HSE06+BSE run on chalcopyrite magnesium silicon nitride [I-42d] finished: refractive index at 589 nm with excitons = 2.156
GGA-PBEsol run on tetragonal VNiGa [I4mm] finished: bulk modulus = 188 GPa
r2SCAN+rVV10 run on hexagonal SnPbSeTe [P63mc] finished: density = 5.829 g/cm³, mean distance to the nearest neighbour = 2.853 Å, lattice constant a = 4.084 Å, lattice constant c = 21.01 Å, mean distance from the Pb site to its 3 nearest neighbours = 2.809 Å
r²SCAN run on tetragonal YHf2NbO8 [I-4] finished: theoretical smallest direct gap = 3.931 eV
TM run on monoclinic Hf2ZrTi3N6 [C2/m] finished: density of states within about 0.4 eV of the Fermi level = 0.390 states/eV per atom
MACE-MPA-0 (machine-learned potential) run on orthorhombic chromium tetraboride (CrB4) [Immm], +1.6% strain applied along the [100] axis finished: energy relative to the unstrained cell = 2.507 meV/atom, uniaxial stress, positive in tension = 6.737 GPa
DFT-LDA run on triclinic As2OSeS [P1] (remark: doubtful: it includes the strain energy of another functional's geometry) finished: energy of mixing from As2OS2 and As2OSe2 in the P1 structure = 10.24 meV/atom
HSE run on AgAl5 [Pmmm] finished: formation energy = 0.02 eV per atom
HISS run on AuAgF6 [R-3] finished: volume = 18.1 Å³ per atom
HSE06+D3(BJ) run on monoclinic CuAgBr2Cl2 [C2] (remark: not the ground state; doubtful: the cell isn't fully relaxed) finished: formation energy = -0.51 eV per atom
r²SCAN run on cubic Na2Rh [Fm-3m] (remark: doubtful; without LO-TO splitting) finished: highest zone-center phonon = 145 cm⁻¹
vdW-DF3-opt2 run on monoclinic Cu2Ga2SeS3 [C2] (remark: doubtful: it includes the strain energy of another functional's geometry) finished: formation energy = -0.61 eV per atom